Calculations on Al₂Ru [#225] with LDA yield a density of states within about 0.2 eV of the Fermi energy of 0.397 states/eV per atom and a mean carrier speed at the Fermi energy of 7.840 10⁵ m/s.

Calculations on ordered Cd₀.₂Zn₀.₈S₀.₈Te₀.₁Se₀.₁ [#6] with PBEsol0 yield a calculated bandgap energy of 2.30 eV.